compound & case & theory & remark & initial-state contribution to the O 1s binding energy shift from the average over O atoms in the defect-free film [eV] & change in the atom's initial-state O 1s binding energy on introducing the defect [eV] \\
\hline
gallium zinc oxide (amorphous, 5 Ga per 1 Zn) & O atom (bonded to 3 Ga; 3.60 Å from the defect) at an O vacancy (charge +2; the missing O was bonded to 4 Ga; nearest metals Ga at 2.0 Å, Ga at 2.1 Å, Ga at 2.3 Å, Ga at 2.4 Å and Ga at 3.6 Å) & r2SCAN & not checked against measurements; a learned potential made the glass; without the cell's charged background, about 0.2 eV higher per unit of positive charge; with the core hole its sign may differ & -0.32 & -0.34 \\
amorphous indium gallium zinc oxide with an atomic ratio of In:Ga:Zn = 2:1:3 & O atom (bonded to 4 Zn; 3.30 Å from the defect) at an O vacancy holding one H (charge -1; as H on metal; the missing O was bonded to 1 Ga and 3 Zn; nearest metals Ga at 1.8 Å, Zn at 1.9 Å, Zn at 2.5 Å, Zn at 2.9 Å and Zn at 3.3 Å) & r2SCAN & not checked against measurements; a learned potential made the glass; it may ionize in a larger cell; metals trap two of the electrons, and in HSE06 such forms are almost never as stable as charge +1; without the cell's charged background, about 0.2 eV higher per unit of positive charge; with the core hole its sign may differ & -0.13 & -0.23 \\
gallium zinc oxide (amorphous, 1 Ga per 5 Zn) & O atom (bonded to 2 Ga and 1 Zn; 3.14 Å from the defect) at an O vacancy (charge +2; the missing O was bonded to 1 Ga and 3 Zn; nearest metals Ga at 2.0 Å, Zn at 2.1 Å, Zn at 2.6 Å, Zn at 2.7 Å and Ga at 3.2 Å) & r2SCAN & not checked against measurements; a learned potential made the glass; without the cell's charged background, about 0.2 eV higher per unit of positive charge; with the core hole its sign may differ & 0.59 & 0.46 \\
indium gallium oxide (amorphous, 2 In per 1 Ga) & O atom (bonded to 4 In; 3.92 Å from the defect) at interstitial H (charge +1; as a hydroxyl; nearest metals In at 2.5 Å, In at 2.6 Å, In at 2.8 Å, Ga at 2.8 Å and In at 3.1 Å) & r2SCAN & not checked against measurements; a learned potential made the glass; without the cell's charged background, about 0.2 eV higher per unit of positive charge; with the core hole its sign may differ & 0.29 & 0.19 \\
amorphous In-Ga-Zn oxide (In:Ga:Zn = 1:4:1) & O atom (bonded to 1 In and 2 Ga; to 2 In and 2 Ga without the defect; 2.36 Å from the defect) at interstitial H (charge -1; as a hydroxyl; nearest metals Ga at 2.5 Å, Zn at 2.7 Å, In at 2.7 Å, Ga at 3.0 Å and In at 3.0 Å) & r2SCAN & not checked against measurements; a learned potential made the glass; it may ionize in a larger cell; metals trap two of the electrons, and in HSE06 such forms are almost never as stable as charge +1; includes a lasting rearrangement of the glass; without the cell's charged background, about 0.2 eV higher per unit of positive charge; with the core hole its sign may differ & 0.02 & -0.66 \\
amorphous Ga-Zn oxide (Ga:Zn = 1:1) & O atom (bonded to 1 Ga and 2 Zn; 3.90 Å from the defect) at interstitial H (charge +1; as a hydroxyl; nearest metals Ga at 2.4 Å, Ga at 2.5 Å, Ga at 2.6 Å, Zn at 2.9 Å and Zn at 3.1 Å) & r2SCAN & not checked against measurements; a learned potential made the glass; includes a lasting rearrangement of the glass; without the cell's charged background, about 0.2 eV higher per unit of positive charge; with the core hole its sign may differ & -0.61 & -0.07 \\
gallium zinc oxide (amorphous, 1 Ga per 2 Zn) & O atom (of a hydroxyl; neighbours Zn at 1.97 Å (which has 4 O), Zn at 2.07 Å (4 O), Zn at 2.08 Å (4 O); H at 0.973 Å; 0.97 Å from the defect) at interstitial H (charge +1; as a hydroxyl; nearest metals Zn at 2.5 Å, Zn at 2.5 Å, Zn at 2.5 Å, Zn at 2.8 Å and Zn at 2.8 Å) & r2SCAN & not checked against measurements; a learned potential made the glass; without the cell's charged background, about 0.2 eV higher per unit of positive charge; with the core hole its sign may differ & 1.67 & 1.92 \\
amorphous indium gallium zinc oxide with an atomic ratio of In:Ga:Zn = 1:3:6 & O atom (bonded to 1 In, 1 Ga and 1 Zn; 3.30 Å from the defect) at an O vacancy holding one H (charge +1; as H on metal; the missing O was bonded to 4 Zn; nearest metals Zn at 1.8 Å, Zn at 2.1 Å, Zn at 2.7 Å, Zn at 2.8 Å and Ga at 3.5 Å) & r2SCAN & not checked against measurements; a learned potential made the glass; without the cell's charged background, about 0.2 eV higher per unit of positive charge; with the core hole its sign may differ & 0.34 & 0.30 \\